Computed values

the transition state of the gas-phase protolysis Mo((CH3)3CN)2(N(CH3)2)2 + CH3CH(CH3)OH → Mo(CH3CH(CH3)O)((CH3)3CN)2(N(CH3)2) + HN(CH3)2 (singlet path) was studied in ωB97X-D3(BJ), where its length of the breaking Mo–N bond equals 2.17 Å, its order of the breaking molybdenum-nitrogen bond from Mayer analysis equals 0.57, its length of the breaking H–O bond equals 1.10 Å, its order of the breaking hydrogen-oxygen bond from Mayer analysis equals 0.65, its Mo-O distance (forming bond) equals 2.30 Å and its Mayer bond order of the forming Mo-O bond equals 0.41.